Simulation summary

Formula & Space group & Case & Functional & Remark & Result \\
\hline
BaZn2Si2O7 & No. 63 & (111)-oriented surface, outermost layer Ba, subsurface 2 O, from the bulk band edges & r2SCAN & - & EA 1.71 eV \\
K2Ca6Si4O15 & P2/c & F on O's site, site 4g at 0.29 0.49 0.99, in the growth that favours it most & r²SCAN with HSE06 band edges & - & E_f(q = +1, EF = E_VBM) -2.87 eV; E_f(q = 0, EF = E_VBM) 2.86 eV; E_f(q = -1, EF = E_VBM) 8.12 eV \\
BaZn(CO3)F2 & No. 176 & (10-10)-oriented surface, outermost layer a half-occupied layer of Ba, subsurface O, from the bulk band edges & HSE06 & - & EA 0.09 eV \\
Pd4S0.75Se0.25 & P-421c & random alloy & r2SCAN & - & volume per atom 15.1 A^3/atom \\
ZrOTe & No. 129 & Al_Zr, under the most favorable growth conditions for the defect & r²SCAN+rVV10 with HSE06 band edges & - & formation energy ΔEf with the Fermi level at the center of the bandgap 1.70 eV \\
YBi(AsO4)2 & No. 119 & (101)-oriented surface, outermost layer Bi, subsurface 2 O and, on the other side, outermost layer Y, subsurface 2 O & r2SCAN & - & avg. surface energy γs 0.79 J m-2; mean tensile surface stress τ (in-plane average) 0.9 N/m \\
hexagonal La2O3 & No. 164 & N_O & r2SCAN & the host may rearrange around N_O(+5); N_O(+5) may not be converged; N_O(+4) may not be converged & (4+/5+) transition level above the valence band 0.30 eV \\
half-Heusler MgCuBi & No. 216 & (111)-oriented surface, outermost layer a half-occupied layer of Mg, subsurface Bi and, on the other side, outermost layer a half-occupied layer of Mg, subsurface Cu & r2SCAN & - & avg. surface energy γs 0.82 J m-2; mean tensile surface stress τ (in-plane average) 0.1 N/m \\
Ni3Ge0.75Fe0.25 & No. 221 & disordered solid solution & r2SCAN & - & volume per atom 11.0 A^3/atom \\
Y2Zr2N3 & No. 12 & nitrogen interstitial migration, path: the easiest & r²SCAN on a learned potential's paths & - & migration energy ΔEm 1.19 eV \\
Ag3FeF8 & No. 1 & (110)-oriented surface, outermost layer Ag, subsurface F, from the bulk band edges & r2SCAN & - & EA 6.85 eV \\
LaPt2B & No. 180 & Va_La^{0}, lanthanum chemical potential at its upper limit & r2SCAN & - & unrelaxed formation energy E_f 4.22 eV; variation of the total magnetic moment 0.0 μB \\
Ba3Au4Ga4 & No. 71 & (010)-oriented surface, outermost layer Ba3Au4Ga4, subsurface Ba3Au4Ga4 & r2SCAN & - & isotropic part of the surface stress tensor (positive for tension) 0.5 N/m \\
Co2As & No. 38 & - & r2SCAN & - & magnetic moment 0.00 μB/atom \\
Ni0.75Mg0.25TiO3 & R-3 & random alloy & r²SCAN+U & - & average nickel–oxygen nearest-neighbour (NN) separation 2.08 angstrom; average magnesium–oxygen nearest-neighbour (NN) separation 2.09 angstrom \\
Ba5Sn3 & No. 140 & (001)-oriented surface, outermost layer a half-occupied layer of Sn, subsurface 2 Ba & r2SCAN & - & surface formation energy 0.53 J m-2 \\
zinc-blende GaSb & - & lanthanum interstitial migration, q = +3 & HSE06 & - & activation energy for 3D migration 1.93 eV \\
ordered SrSe0.25S0.75 & No. 12 & Co_Sr, 4i site at (0.37, 0, 0.13) & r²SCAN+rVV10 with HSE06 band edges & further charges may be stable & (1+/3+) transition level above the valence band 0.08 eV; (1+/3+) transition level below the conduction band 3.19 eV; (0/1+) donor level above the valence band 0.31 eV; (0/1+) donor level below the conduction band 2.97 eV; (1-/0) acceptor level above the valence band 2.00 eV; (1-/0) acceptor level below the conduction band 1.28 eV \\
BaZrO3 & No. 140 & H_i & r²SCAN with HSE06 band edges & - & (1-/1+) transition level above the valence band 3.90 eV; (1-/1+) transition level below the conduction band 0.80 eV \\
hexagonal TaSi2 & - & Va_Ta^{0}, tantalum chemical potential at its upper limit & r2SCAN & - & unrelaxed formation energy E_f 4.09 eV; variation of the total magnetic moment 0.0 μB \\
Sr5In2Bi6 & No. 55 & (100)-oriented surface, outermost layer Bi (out of SrBi), subsurface Sr (out of SrBi2), In, Sr, Bi, SrBi, 2 Bi (out of SrBi2), Sr (out of SrBi) and In & r²SCAN+rVV10 & - & out-of-plane displacement of outer bismuth atoms (positive away from the slab centre) -0.04 angstrom \\
Sr3AlSb3 & No. 64 & Va_Al, under the most favorable growth conditions for the defect & r²SCAN+rVV10 with HSE06 band edges & further charges may be stable & E_f(q = -3, EF = E_VBM) 2.86 eV \\
Y3ScO6 & No. 206 & O_i, under the most favorable growth conditions for the defect & r²SCAN with HSE06 band edges & - & E_f(q = +2, EF = E_VBM) 2.31 eV; E_f(q = +1, EF = E_VBM) 2.00 eV; E_f(q = 0, EF = E_VBM) 1.93 eV; E_f(q = -1, EF = E_VBM) 3.90 eV; E_f(q = -2, EF = E_VBM) 5.64 eV \\
Sr2In3Bi3 & Pmmm & (112) surface, ending in In over Sr2InBi3 & r²SCAN+rVV10 & - & isotropic part of the surface stress tensor (positive for tension) 0.4 N/m \\
low-temperature Ag7PS6 argyrodite & - & Va_S, Wyck. 4a, frac. coords. 0.97 0.97 0.97 & r²SCAN with HSE06 band edges & - & (0/2+) transition level above the valence band 0.60 eV; (0/2+) transition level below the conduction band 1.36 eV \\
Ag2SnGeS4 & No. 31 & Ag_Sn & r²SCAN with HSE06 band edges & - & unpaired electron count at charge 0 1; unpaired electron count at charge -1 0.00; unpaired electron count at charge -3 0.00 \\
BiGa2Al(BO3)4 & No. 5 & Va_Bi^{0}, bismuth chemical potential at its upper limit & r2SCAN & - & unrelaxed formation energy E_f 8.60 eV; variation of the total magnetic moment 3 μB \\
β-MgSO4 & - & C_O, position 8d, fractional coordinates 0.12, 0.07, 0.34, growth limit with the lowest E_form for this defect & r²SCAN with HSE06 band edges & - & formation energy ΔEf with the Fermi level at the center of the bandgap 5.73 eV \\
TaSe2 & No. 160 & - & r²SCAN+rVV10 & - & exfoliation energy normalised by in-plane area 22.1 meV/Å^2; energy cost per atom of exfoliating a layer 76 meV/atom; ionisation energy of the monolayer 5.69 eV \\
Zn2GeSiN4 & No. 82 & (001)-oriented surface, outermost layer a half-occupied layer of ZnGe, subsurface 2 N & r2SCAN & - & avg. surface energy γs 3.14 J m-2; mean tensile surface stress τ (in-plane average) 0.8 N/m \\
Bi4Ge3O12 & I-43d & (100) surface, ending in half a plane of Bi over O (out of GeO4), half a plane of O, half a plane of Ge, 2 O, half a plane of O, 2 Bi, GeO3 (out of GeO4), half a plane of Bi and 2 O & r2SCAN & - & surface formation energy 0.96 J m-2 \\
Ni3V2O8 & No. 64 & (010)-oriented surface, outermost layer a half-occupied layer of NiO2, subsurface NiVO2 & r²SCAN+U & - & out-of-plane displacement of outer oxygen atoms (positive away from the slab centre) -0.40 angstrom; out-of-plane displacement of outer nickel atoms (positive away from the slab centre) -0.04 angstrom \\